DFT results

According to HSEsol, PdTa (P4/nmm, No. 129) has a density of states within about 0.2 eV of the Fermi level of 0.355 states/eV per atom and a mean Fermi velocity of 6.709 10⁵ m/s.
According to r2SCAN+rVV10, InY₂Zn₂ (P4/mbm, No. 127) has a formation energy of -0.5 eV/atom.
According to GGA-PBEsol, HfO₇Sr₃Zr (I4mm, No. 107) (constrained to the Sr₃HfTiO₇ lattice) has a mean electron effective mass of 0.49 m_e.
According to HSE06+D3, C₆H₄BBrO₂ (C2/c, No. 15) (under biaxial strain of -1.5% in the (001) plane) has a longest distance from H to its first shell of neighbours of 1.082 Å.
At the r2SCAN50 level, CaGa₄O₇ (C2/c, No. 15) shows a theoretical band gap of 7.8 eV.
According to GGA-PBEsol, FePdSe₄ (P2₁/c, No. 14) has a mean distance from the Pd site to its 6 nearest neighbours of 2.549 Å.
At the r2SCAN+D3(BJ)+SOC level, β-O (R-3m) shows a net magnetic moment of 1.0 μB/atom.
At the GGA-PBEsol level, Co₂CuPt (P4mm, No. 99) shows a density of 13.09 g/cm³, a mean distance to the nearest neighbour of 2.475 Å, a lattice constant a of 2.638 Å, a lattice constant c of 6.865 Å and a mean distance from the Pt site to its 12 nearest neighbours of 2.631 Å.
According to GGA-PBEsol, As₂In₃Sb (Immm, No. 71) has a formation energy of 0.0 eV/atom.
According to HSE06+BSE, beryllium selenide (P3̄m1, No. 164) (constrained to the BeS lattice) has a refractive index at 589 nm with excitons of 2.602.
At the GGA-PBEsol level, Ca₂Co₂CuO₅ (Amm2, No. 38) shows a density of states within about 0.2 eV of the Fermi level of 0.710 states/eV per atom, a spin polarisation near the Fermi level of -57.61 % and a largest spin moment on one atom of 1.460 μB.
At the GGA-PBEsol level, Al₃Co₃Cu (R3m, No. 160) (remark: doubtful) shows a density of states within about 0.2 eV of the Fermi level of 0.715 states/eV per atom, a spin polarisation near the Fermi level of -34.87 % and a largest spin moment on one atom of 1.701 μB.